{"formula": "CuBGeS4", "sg": "I-4, No. 82", "xc": "WC", "remark": "doubtful: it includes the strain energy of another functional's geometry", "formation enthalpy [eV/atom]": -0.40}